Crystal	Symmetry	Case	Functional	Remark	Surface formation energy [J/m²]
Ba2GeBi2 (010)	C2/m	9.2-Å-thick slab	r2SCAN	-	0.50
Pt8Ir (001)	I4/mmm	7.8-Å-thick slab	LDA	doubtful: it includes the strain energy of another functional's geometry	2.77
Al2Zn4Sc3 (001)	C2/m	14.5-Å-thick slab	r²SCAN+D3(BJ)-ATM	-	1.42
GaRhRuZr (110)	F-43m	4.4-Å-thick slab	HSE06	doubtful: it includes the strain energy of another functional's geometry	2.11
PdIrHfSc (110)	F-43m	9.2-Å-thick slab	PBEsol	-	1.56
CoMn2Cr (110)	P4/mmm	4.0-Å-thick slab	r2SCAN	doubtful: it includes the strain energy of another functional's geometry	2.42
ZrTaO4	P21/c	(001) surface, 7.9 Å film	r2SCAN	-	1.48
PdAu2Sn4	C2/m	(110) surface, 11.7 Å film	PBEsol	-	0.88
Ni2MoSi2 (100)	P4/mbm	13.4-Å-thick slab	HSE06	doubtful: it includes the strain energy of another functional's geometry	2.59
CuKH2 (110)	C2/m	16.6-Å-thick slab	HSE06	doubtful: it includes the strain energy of another functional's geometry	0.35
Al3NiRh2 (110)	P4/mmm	8.4-Å-thick slab	LDA	doubtful: it includes the strain energy of another functional's geometry	2.17
Pd2Ti3Hf (110)	P4mm	4.4-Å-thick slab	r2SCAN	-	1.96
barite (barium sulfate)	-	(100) slab, 8.8-Å-thick slab	r2SCAN	-	0.63
GaPtCoTi (100)	I-4m2	3.9-Å-thick slab	PET-OMat-S (machine-learned potential)	-	1.84
Sn3PtRu2Mg3 (10-10)	P-62m	19.4-Å-thick slab	SevenNet-0 (machine-learned potential)	-	0.88
GaZr2C (11-20)	R-3m	8.2-Å-thick slab	r2SCAN	-	2.26
Sn2Pb3S3Se2 (110)	I4mm	11.8-Å-thick slab	PET-MAD-S 1.6 (machine-learned potential)	-	0.10
Sc2BiTe	R-3m	(11-20) surface, 6.2 Å film	BEEF-vdW	-	0.79
epsilon-dititanium nitride (110)	-	13.9-Å-thick slab	r2SCAN	-	2.63
In8Ag (100)	I4/mmm	19.6-Å-thick slab	LDA	doubtful: it includes the strain energy of another functional's geometry	0.51
Ni3Y2B6 (010)	Cmmm	12.9-Å-thick slab	LDA	doubtful: it includes the strain energy of another functional's geometry	3.03
ZnCd2MgS4 (11-20)	R3m	6.0-Å-thick slab	PBEsol	-	0.50
GaNiTa (100)	I4mm	11.4-Å-thick slab	PET-OMat-S (machine-learned potential)	-	2.22
tetragonal strontium tungstate (101)	-	4.9-Å-thick slab	r2SCAN	-	0.56
SnNaF2Br (001)	P21/m	7.7-Å-thick slab	LDA	doubtful: it includes the strain energy of another functional's geometry	0.28
NiAu	P4/nmm	(001) surface, 13.9 Å film	HSE06	doubtful: it includes the strain energy of another functional's geometry	0.85
Pt2CuIn4	R-3m	(10-11) surface, 11.0 Å film	LDA	doubtful: it includes the strain energy of another functional's geometry	0.90
MgCN2 (magnesium cyanamide)	R-3m	(11-20) slab, 6.5-Å-thick slab	SCAN	doubtful: it includes the strain energy of another functional's geometry	0.77
VPd11	Cmmm	(010) surface, 17.4 Å film	MEAM (force field)	-	1.76
K5AuCl4	C2/m	(100) surface, 12.9 Å film	HSE12s+SOC	doubtful: it includes the strain energy of another functional's geometry	0.29
Ge3SSeTe (010)	Cm	5.9-Å-thick slab	PET-OMat-S (machine-learned potential)	-	0.33
InBi	P4/nmm	(101) surface, 6.9 Å film	PBEsol	-	0.33